DFT results

| crystal | symmetry | system | method | result |
|---|---|---|---|---|
| ScCuOS | #129 | (101) surface plane, slab thickness = 9.9 Å | HSE06 | E$_{vac}$ − E$_{CBM}$ 2.8 eV |
| Hf3Zr5N8 | P-1 | - | r2SCAN | DOS near E$_F$ (about ±0.4 eV) 0.300 states/eV per atom |